Simulation summary

[DFT-PBE] ordered Ge0.5Si0.5O2(100) surface (space group Cmmm), slab thickness = 15.3 Å: electron affinity = 5.4 eV
[DFT (LDA)] TiSnSSe3 (space group Cm), sheet, 2 layers: density of states within about 0.2 eV of the Fermi level = 0.230 states/eV per atom
[DFT-r2SCAN] PtNiZn2(110) surface (space group Pmmm), slab thickness = 4.3 Å: work function = 4.7 eV
[DFT-PBE] Cs2MnTe2 (space group C2/c), Fe_Mn, substituted fraction x = 1/6: net spin moment of the cell = 1 μB, largest spin moment on one atom = 4.108 μB
[DFT-PBE] ordered NaBr0.25Cl0.75 (space group Pm-3m): static permittivity = 7
[HSE03] CsKPbO3 (space group P21/m): calculated band gap = 2.6 eV
[DFT-r2SCAN] In3PAsSb(100) surface (space group Imm2), slab thickness = 10.9 Å: calculated band gap = 0.8 eV
[r²SCAN+rVV10] zinc tungstate (space group C2/c): calculated smallest direct gap = 3.919 eV
[DFT-r2SCAN] SiGe (space group P3m1), B substituting for Si, 1 in 18: lattice constant a = 3.876 Å, lattice constant c = 6.399 Å, mean distance from the doped site to its 4 nearest neighbours = 2.123 Å, change in volume per atom = -2.323 %
[PW91] TaW2N3 (space group Amm2), -1.5% equibiaxial strain in (100) ∥ hexagonal {0001}: density of states within about 0.4 eV of the Fermi level = 0.423 states/eV per atom
[PBE+D3(BJ)] InGaSe2 (space group Pmn21): lattice constant a = 3.885 Å, lattice constant b = 16.29 Å, lattice constant c = 6.763 Å, density = 5.314 g/cm³, mean distance to the nearest neighbour = 2.510 Å, mean spacing of the layers = 8.146 Å
[DFT-PBEsol] cobalt disilicide, thin (110)-oriented layer, ca. 11 Å thick, outermost silicon exchanged for platinum: calculated band gap = 0.0 eV